Formula	Case	Functional	Remark	Quadrupole coupling C_Q of ⁷¹Ga [MHz]	Field-gradient asymmetry η
amorphous InGaZnO4	Ga atom (bonded to 4 O at 1.82 to 1.91 Å), defect-free, quenched sample 2	r2SCAN meta-GGA	such values missed their lab check; a learned potential made the glass; the sign means little, as η is near 1	8.6	0.92